When LiSrTeI (R-3m, #166) is calculated with r2SCAN+rVV10, the CBM effective mass is 0.54 mₑ.

When KAgMnCl4 (P21/m) is calculated with r2SCAN+U+rVV10, the formation energy per atom is -1.5 eV atom⁻¹.

When Ho3Cu4Si4 (Immm) is calculated with r2SCAN meta-GGA, the Ho 5d orbital occupancy per atom is 2.4, the band center ε_5d − E$_F$ of occupied Ho states is -2.84 eV, the Cu 3d orbital occupancy per atom is 9.7, the band center ε_3d − E$_F$ of occupied Cu states is -3.49 eV, the Si 3p orbital occupancy per atom is 3.2 and the band center ε_3p − E$_F$ of occupied Si states is -3.00 eV.

When V$_2$Pt$_9$Al (P4/mmm, #123) is calculated with r2SCAN meta-GGA, the main component V$_{zz}$ of the EFG tensor at V is -2.79 ×10²¹ V/m², the vanadium electric field gradient (EFG) asymmetry parameter is 0.00, the V quadrupolar coupling constant C$_Q$ (absolute value) is 3.51 MHz, the highest-frequency V NQR line is 0.751 MHz and the main component V$_{zz}$ of the EFG tensor at Al is 0.02 ×10²¹ V/m².

We ran HSE06 hybrid DFT on C$_9$H$_{13}$Ga (P-1, #2) and found that its calculated smallest direct band-gap energy E$_g$,dir is 4.45 eV and its calculated E$_g$^SOC is 4.45 eV.

When MgInAl (C2/m, #12) is calculated with r2SCAN meta-GGA, the imaginary part of the interband dielectric function at 0.5 eV is 116, the imaginary part of the interband dielectric function at 0.75 eV is 70, the imaginary part of the interband dielectric function at 1 eV is 69, the imaginary part of the interband dielectric function at 1.25 eV is 61, the imaginary part of the interband dielectric function at 1.5 eV is 32 and the imaginary part of the interband dielectric function at 2 eV is 17.

We ran r2SCAN meta-GGA on Hf3RhIr2Al3 (P-62m) and found that its ħω_p is 3.62 eV, its square root of the mean-square Fermi velocity is 4.33 ×10⁵ m/s, its bulk resistivity × electron mean free path is 18.0 ×10⁻¹⁶ Ω m², its lowest free-carrier plasma energy is 2.45 eV, its ħω_p (max) is 5.22 eV and its resistivity scaling figure of merit ρλ for the best axis is 9.47 ×10⁻¹⁶ Ω m².

When KPtCl$_6$ (C2/c, #15) is calculated with r2SCAN+rVV10, the average volume per atom is 24 A^3/atom.